{"formula": "monoclinic (P21/c) ZrO2 with Zn on 3.12% of the cation sites and compensating vacancies on 1.56% of the O sites", "case": "stress-free, one quasi-random Zr31ZnO63 cell", "xc": "LDA", "remark": "not checked against measurements", "short lattice constant of the pseudocubic cell [Å]": 5.090, "b_pc (a_pc ≤ b_pc ≤ c_pc) [Å]": 5.170, "longest edge of the pseudocubic cell [Å]": 5.245}
{"formula": "TaRuTe4", "sg": "Pmn21", "case": "r2SCAN structure, axes a < b < c", "xc": "LAK", "remark": "without dispersion, so weakly bound layers or chains may lie too far apart", "ρ₀λ product along a (constant mean free path approximation) [×10⁻¹⁶ Ω m²]": 21.2, "resistivity–mean free path product for transport along b, constant-λ approximation [×10⁻¹⁶ Ω m²]": 130, "resistivity–mean free path product for transport along c, constant-λ approximation [×10⁻¹⁶ Ω m²]": 183, "ρλ product (constant mean free path, from the direction-averaged conductivity) [×10⁻¹⁶ Ω m²]": 49.8}
{"formula": "amorphous multicomponent oxide with In, Ga and Zn cations in a mole ratio of 1:2:1", "case": "O atom (neighbours In at 2.05 Å (which has 5 O), In at 2.11 Å (5 O), In at 2.14 Å (4 O); 3.02 Å from the defect) at an O vacancy (charge 0; the missing O was bonded to 1 In and 2 Ga; nearest metals In at 1.6 Å, Ga at 1.7 Å, Ga at 2.9 Å, In at 3.1 Å and Zn at 3.4 Å), 1 eV broadening applied, energy calibrant: measured ZnO peak", "xc": "r2SCAN with a full core hole", "remark": "not checked against measurements; a learned potential made the glass; includes a lasting rearrangement of the glass", "maximum cross-section σ_max of the 1st of 4 O K-edge absorption peaks [Mb]": 1.09, "absolute height of the 2nd of 4 peaks in the oxygen K-edge absorption spectrum [Mb]": 0.56, "O K-edge XANES intensity at the top of peak 3 of 4 (as a cross section) [Mb]": 0.69, "cross section at the 4th of 4 maxima in the O K-edge XANES [Mb]": 0.71}
{"formula": "InGaZnO₄ (amorphous, low density, 5.53 g/cm³)", "case": "In atom (bonded to 6 O; 2.64 Å from the defect) at interstitial H (charge +1; as a hydroxyl; nearest metals In at 2.6 Å, In at 2.6 Å, Zn at 2.8 Å, Ga at 3.0 Å and Ga at 3.0 Å)", "xc": "LAK on r2SCAN geometries", "remark": "such values missed their lab check, which had only other elements; a learned potential made the glass; the sign means little, as η is near 1", "quadrupole coupling constant C_Q of ¹¹⁵In [MHz]": 186}
{"formula": "scission of surface-bound Mo(C₂H₄)Br₃ into surface-bound MoBr₃ and C₂H₄ on Mo(110)", "xc": "optB88-vdW//rev-vdW-DF2", "remark": "the same calculation in rev-vdW-DF2 missed its lab check; a lower path, on which other bonds change too, may exist; a reactant or product has no intact minimum; further bonds break past the saddle", "activation barrier relative to the adsorbed reactant [eV]": 0.85}
{"formula": "gaseous SBr⁺", "case": "triplet, cation of: sulfur monobromide", "xc": "B2GP-PLYP-D3(BJ)//ωB97X-D3(BJ)", "remark": "the singlet is spin-contaminated, so the true gap is probably about twice this", "singlet energy relative to the triplet (without ZPE) [eV]": 0.32}
{"formula": "C solute at the (10-13)[1-210] symmetrical tilt grain boundary in hcp Ru", "case": "one segregated atom for every 0.67 nm² of boundary", "xc": "r2SCAN", "remark": "not checked against measurements; the host has moments that may be an artifact", "solute segregation energy at the fracture surface, lowest-energy site of both surfaces, relative to an interstitial site in bulk Ru (negative means attraction to the surface) [eV]": -1.71}
{"formula": "substrate-free Hf₀.₅Zr₀.₅O₂ film with a thickness of 5 cation layers, cut parallel to the (111) plane of the polar Pca21 crystal", "case": "bare slab strained biaxially to -1.5%, with c as the polar axis and Hf planes alternating with Zr planes", "xc": "r2SCAN+rVV10", "remark": "not checked against measurements; the k-mesh can miss a band edge", "bulk-referenced electron affinity (positive polarization face) [eV]": 1.71, "bulk-based EA of the negatively polarized surface [eV]": 3.87}
{"formula": "TiI₄* → TiI₃* + I* step on the Al-terminated γ-TiAl(110) slab", "xc": "rev-vdW-DF2", "remark": "this method missed its lab check; DFT didn't follow the whole path", "TS energy vs. gas-phase reactant [eV]": -0.86}
{"formula": "amorphous In₃GaZn₂O₈ capped with amorphous Al₂O₃", "case": "O atom (bonded to 2 Al at 1.79 to 1.80 Å and 1 Ga at 1.90 Å; 1.3 Å into the amorphous Al2O3 from the interface) in a stack", "xc": "HSE06 ΔSCF", "remark": "atoms' shifts narrowly missed their lab check; one small model of the interface; includes this model's interface dipole", "core-level shift (CLS) of O 1s from its mean binding energy at interior sites of the amorphous In₃GaZn₂O₈ [eV]": 1.33}
{"formula": "bare β-Si3N4(10-10)", "case": "surface Si atom (bonded to 3 N, and to Cl of the adsorbate; 0.4 Å above the adsorbate-free surface's top heavy atom) beside reacted AlMe2Cl (split into CH3Al (on N), CH3 (on Si) and Cl (on Si)), coverage 0.76 per nm²", "xc": "HSE06 ΔSCF on r2SCAN+rVV10 geometries", "remark": "its lab check passed, but had no case like this; other products may be lower", "BE(Si 2p3/2) relative to E_vac of the surface prior to adsorption (single-line experimental calibration) [eV]": 108.43, "XPS chemical shift of Si 2p3/2 from the substrate component [eV]": 0.99}
{"formula": "clean m-HfO₂(-111)", "case": "C atom (in C2H6N; bonded to 3 H and N; one of 2 alike) of the adsorbed product of the step Hf(NMe2)4 → Hf(NMe2)3* + NMe2*, adsorbate coverage of 0.76 per nm²", "xc": "HSE06 ΔSCF on r2SCAN+rVV10 geometries", "remark": "not checked against measurements; the product may have lower forms", "C 1s BE shift from C attached to 3 H and one N in TDMAHf vapor [eV]": -1.14}